According to HSE06, MnInAlSe4 (I-4) has a computed VBM–CBM gap of 2.52 eV.